Computed values

Cu7HfMo3O16(CO4) (P1) by DFT-HSE06 → calculated minimum direct band gap 2.73 eV, crystallographic density Dx 4.73 g/cm^3, decomposition energy (negative if stable) 104 meV/atom
SiBCP (P3m1) by r2SCAN+rVV10 → crystallographic density Dx 3.03 g/cm^3, decomposition energy (negative if stable) 137 meV/atom, cohesive energy (E_coh) 5.87 eV per atom
titanium vanadium oxide (Ti2VO5) (Cmcm), (023) surface plane by DFT-r2SCAN → E_vac − EF 3.6 eV
Pt-Cu-Zn compound PtCuZn2 (I4/mmm), (213) surface plane by r2SCAN+rVV10 → surface energy σ 1.7 J/m^2
Mg4MnTaN6 (Cm) by DFT-r2SCAN → atomic volume 12 A^3/atom
nickel vanadium tungsten oxide (Ni3VW2O12) (P2/c) by DFT-r2SCAN (remark: the magnetic order is undecided) → maximum local magnetic moment 1.76 Bohr magnetons, magnetization 0.06 T, energy advantage of parallel spin alignment over the best alternative arrangement -20 meV per magnetic atom
LaYC2As (P4/mmm) by DFT-r2SCAN → formation enthalpy -0.9 eV per atom
strontium lead tin telluride (Sr2PbSnTe4) (R-3m) by DFT-r2SCAN → crystallographic density Dx 5.83 g/cm^3, decomposition energy (negative if stable) 42 meV/atom, cohesive energy (E_coh) 3.51 eV per atom
Sc-Ti-Fe compound ScTiFe4 (F-43m) by DFT-r2SCAN → magnetic moment per atom 1.1 μB/atom
rhombohedral LaGaO3 by DFT-r2SCAN → magnetic moment per atom 0.0 μB/atom
NiIrAsSe3 (Pc) by DFT-r2SCAN → atomic volume 18 A^3/atom
Ga4(OH)8Cl3F (P1) by DFT-r2SCAN → EST (hole) 1.45 eV, depth of the hole polaron level 3.76 eV
La23RuO24(O2)12 (Pm), (021) surface by DFT-r2SCAN (remark: may be polar) → surface energy σ 0.8 J/m^2
Ca2Al2O5 (Pbam) by DFT-HSE06 → calculated band gap 4.6 eV
aluminum titanium oxide (Al2TiO5) (P2/m) by DFT-r2SCAN → modulus of rigidity 102 GPa, elastic modulus 260 GPa; vs expt.: Al2TiO5 (Cmcm): Young's modulus 18 GPa (300 to 1260 K, mean over range, likely microcracked ceramic)
Ag2HgSnTeSe3 (Cm) by the study of doping limits (r2SCAN+rVV10, against HSE06's band edges) → n-type Fermi-level pinning position below the conduction band edge -0.22 eV, p-type pinning level E_pin − E_VBM 0.12 eV
Li10Ca4CdSi5S20 (I222) by r2SCAN+rVV10 → decomposition energy (negative if stable) 28 meV/atom
dysprosium nickel silicide (Dy6Ni16Si7) (Fm-3m) by DFT-r2SCAN → formation enthalpy -0.5 eV per atom
Zn2SnSiAs4 (I-42m) by r2SCAN+rVV10 → magnetic moment per atom 0.0 μB/atom
Sc2Th3N6 (C2/m) by DFT-HSE06 → calculated band gap 2.0 eV
Ga2Al2Ge3SiSe4 (R3m) by r2SCAN+rVV10 → formation enthalpy -0.5 eV per atom
Ca-Al compound Ca8Al3 (C2/m) by DFT-r2SCAN → crystallographic density Dx 1.89 g/cm^3, cohesive energy (E_coh) 2.66 eV per atom, D(EF) 0.326 per eV per atom
Hf5Ge3Si2O20 (I-4), hydrogen in an interstitial position (H_i) by DFT-r2SCAN → E_bind (single H interstitial) -2.84 eV, effective volume of one added hydrogen atom 8.0 Å³, change in total magnetization of the cell upon insertion of one H atom 1 Bohr magnetons
sodium bismuth oxide (Na3BiO4) (P2/c) by r2SCAN+rVV10 → formation enthalpy -1.6 eV per atom; vs expt.: formation enthalpy -288 kcal/mol (298 K)